DFT results

compound, space group, theory, result
ordered Cd0.75Hg0.25S0.25Te0.75, P3m1, HISS+SOC, volume 32.1 Å³/atom
Cu2GeTe3, P31m, hybrid DFT (HSE06), density of states within about 0.4 eV of the Fermi level 0.341 states/eV per atom
MoSe3 (molybdenum triselenide), P21/c, DFT (PBEsol), volume 21.9 Å³/atom
ordered BaTe0.6S0.2Se0.2, Cm, hybrid DFT (HSE06), shortest distance from Ba to its first shell of neighbours 3.273 Å; longest distance from Ba to its first shell of neighbours 3.518 Å